Simulation summary

According to r2SCAN, TlSbBr<sub>6</sub> (space group C2/m, #12) (remark: doubtful) has a hole mass (harmonic mean over directions) of 1.408 m_e.
According to r2SCAN, Be<sub>3</sub>MgS<sub>2</sub>Te<sub>2</sub> (space group R3m, #160) has a hole mass (harmonic mean over directions) of 0.421 m_e.
At the MGGAC level, CuInSe<sub>2</sub> (copper indium diselenide) (space group I-42m, #121) shows a hole mass (harmonic mean over directions) of 2.430 m_e. In the lab, CuInSe2 (chalcopyrite, I-42d) shows a hole mass of 0.71 m_e (300 K).
At the r2SCAN level, ZnLi<sub>2</sub>F<sub>4</sub> (space group I4/mmm, #139) shows a hole mass (harmonic mean over directions) of 1.248 m_e.
According to HISS, Rb5NaSOTe (space group P4mm) (remark: doubtful) has a hole mass (harmonic mean over directions) of 2.286 m_e.
According to LDA, MgCu<sub>2</sub>SiSe<sub>2</sub>Te<sub>2</sub> (space group C2, #5) has a hole mass (harmonic mean over directions) of 0.269 m_e.
According to PBEsol, BiLi<sub>2</sub>NaI<sub>6</sub> (space group R3, #146) has a hole mass (harmonic mean over directions) of 1.201 m_e, a shear modulus (Hill average) of 7.56 GPa, a Young's modulus (Hill average) of 19.81 GPa, an elastic constant C11 of 27.61 GPa and an elastic constant C12 of 12.96 GPa.
At the optB86b-vdW+U level, Sn<sub>6</sub>SiO<sub>8</sub> (space group F-43m, #216) (remark: doubtful) shows a hole mass (harmonic mean over directions) of 1.539 m_e.
According to r2SCAN+D3(BJ)-ATM, ThCa<sub>2</sub>S<sub>4</sub> (space group Cmmm, #65) (remark: doubtful) has a hole mass (harmonic mean over directions) of 1.355 m_e.
At the AM05 level, NaHSe (sodium hydrogen selenide) (space group P2<sub>1</sub>/m, #11) shows a hole mass (harmonic mean over directions) of 0.600 m_e, a shear modulus (Hill average) of 7.60 GPa, a Young's modulus (Hill average) of 19.92 GPa, a Poisson's ratio (Hill average) of 0.311 and a longitudinal speed of sound in a polycrystal of 3.089 km/s.
At the PBEsol level, Zn₄SSeTe₂ (space group #156) shows a hole mass (harmonic mean over directions) of 0.221 m_e, a shear modulus (Hill average) of 26.21 GPa, a Young's modulus (Hill average) of 68.34 GPa, an elastic constant C11 of 94.24 GPa and an elastic constant C12 of 41.83 GPa.
At the WC level, LiAuK<sub>2</sub>S<sub>2</sub> (space group C2/m, #12) shows a hole mass (harmonic mean over directions) of 1.435 m_e.
According to TASK, CsTaOBr₄ (space group C2) (remark: doubtful) has a hole mass (harmonic mean over directions) of 1.802 m_e.
According to r2SCAN+D3(BJ), Ga<sub>2</sub>Cd<sub>2</sub>O<sub>5</sub> (space group R3m, #160) (remark: doubtful) has a hole mass (harmonic mean over directions) of 1.262 m_e.
At the TPSS level, HgSnSe<sub>2</sub> (space group R3m, #160) shows a hole mass (harmonic mean over directions) of 1.060 m_e.
According to r2SCAN+D3(BJ)-ATM, KNaCdSnS4 (space group I-4) has a hole mass (harmonic mean over directions) of 0.934 m_e and a highest zone-centre vibration of the computed cell of 361.3 cm⁻¹.
At the MGGAC level, Ba<sub>2</sub>NaSbO (space group P4/mmm, #123) shows a hole mass (harmonic mean over directions) of 0.192 m_e.
At the r2SCAN+D3(BJ) level, Si<sub>2</sub>Te<sub>3</sub>S (space group Cm, #8) shows a hole mass (harmonic mean over directions) of 1.358 m_e and a highest zone-centre vibration of the computed cell of 521.9 cm⁻¹.
At the PBEsol level, Ga<sub>5</sub>PAs<sub>4</sub> (space group R3m, #160) shows a hole mass (harmonic mean over directions) of 0.098 m_e, a shear modulus (Hill average) of 45.04 GPa, a Young's modulus (Hill average) of 111.8 GPa, an elastic constant C11 of 139.8 GPa and an elastic constant C12 of 42.37 GPa.
At the r2SCAN level, TiLu<sub>2</sub>MgO<sub>6</sub> (space group R-3, #148) shows a hole mass (harmonic mean over directions) of 0.995 m_e.
According to r2SCAN, Rb<sub>3</sub>Cs<sub>5</sub>Te<sub>4</sub> (space group Pm, #6) has a hole mass (harmonic mean over directions) of 1.442 m_e, a highest zone-centre vibration of the computed cell of 92.80 cm⁻¹ and an energy of mixing from Cs2Te and Rb2Te in the Pnma structure of -0.275 meV/atom.
At the AK13 level, ScYN2 (space group P-3m1) shows a hole mass (harmonic mean over directions) of 0.459 m_e.
According to r2SCAN+rVV10, Ni3V2O8 (space group P-1) (remark: doubtful) has a hole mass (harmonic mean over directions) of 2.809 m_e.
According to r2SCAN, Bi<sub>2</sub>CdMgK<sub>2</sub> (space group P-4m2, #115) (remark: doubtful) has a hole mass (harmonic mean over directions) of 0.124 m_e.